- orthorhombic Na2FeH4 (#69), 120° magnetic spiral: SOGGA DOS within ~0.4 eV of EF 0.618 states/eV per atom, largest on-site spin moment 0.004 Bohr magnetons
- monoclinic Rh3Cu7 (#8): DFT-HSE06 calculated VBM–CBM gap 0.00 eV
- monoclinic Co2Ru4Ni6Cu3 (#12): DFT-HSE06 (remark: doubtful: the run may have ended in a false, metastable or unconverged electronic or spin state) DOS within ~0.4 eV of EF 0.406 states/eV per atom, spin polarisation in the vicinity of the Fermi level -0.85 %, largest on-site spin moment 2.201 Bohr magnetons
- tetragonal RuCuAl2 (#123): DFT-HSE06 calculated VBM–CBM gap 0.00 eV